formula; system; method; electron effective mass m* [m₀]
wurtzite-derived ZnSiN2; uniaxial [001] strain of -2%; GGA-PBEsol; 0.34